Computed values

| compound | system | theory | remark | result |
|---|---|---|---|---|
| the reaction MoCl2* → MoCl* + Cl* on Mo(110) precovered with 7.1 Cl per nm² | 1.12 nm² cell | harmonic transition-state theory on optB88-vdW//rev-vdW-DF2 | the same calculation in rev-vdW-DF2 missed its lab check on clean surfaces' barriers; the layer rearranges into a higher form than its reference, and a lower one may exist; the saddle has no imaginary mode on a rigid slab | lg(k_fwd/s⁻¹) at 200 °C 6.0; lg(k_fwd/s⁻¹) at 300 °C 7.2; lg(k_fwd/s⁻¹) at 400 °C 7.9; log10 k_b (s⁻¹ per site, unit coverages) at 300 °C 7.9 |
| the reaction cyclo[C(C(C)(CH3))CHCHC(CH)CHCH]* + O* → cyclo[C(C(C)(CH3))CHCHC(C)CHCH]* + OH* on Ru(10-11) | - | harmonic transition-state theory on optB88-vdW//rev-vdW-DF2 | the same calculation in rev-vdW-DF2 missed its lab check on barriers | common logarithm of the rate constant of the forward reaction in s⁻¹ per site, at 200 °C and unit coverages 0.6; common logarithm of the rate constant of the forward reaction in s⁻¹ per site, at 300 °C and unit coverages 2.8; common logarithm of the rate constant of the forward reaction in s⁻¹ per site, at 400 °C and unit coverages 4.3; log10 k_b (s⁻¹ per site, unit coverages) at 300 °C 5.8 |